Simulation summary

Within B3LYP-D4/C-PCM with 12 explicit outer waters, [MoO2(C6H5O)(OH)(H2O)2] in aqueous solution (octahedral, singlet, ligand bound by 1 phenolic O; ligand, in any protonation state: phenolate) is found to have a mean bond length from Mo to the ligand's phenolic O of 1.947 Å, a mean bond length from Mo to oxo of 1.721 Å, a mean bond length from Mo to hydroxide of 1.908 Å, a mean bond length from Mo to water of 2.300 Å, a number of hydrogen bonds donated to the outer waters of 5 and a number of hydrogen bonds accepted from the outer waters of 5.
Within B3LYP-D4/C-PCM with 12 explicit outer waters, aqueous [MoO3(C6H5O)]⁻ (tetrahedral, singlet, ligand bound by 1 phenolic O; ligand, in any protonation state: phenolate) is found to have a mean bond length from Mo to the ligand's phenolic O of 1.895 Å, a mean bond length from Mo to oxo of 1.740 Å, a number of hydrogen bonds donated to the outer waters of 0.00 and a number of hydrogen bonds accepted from the outer waters of 5.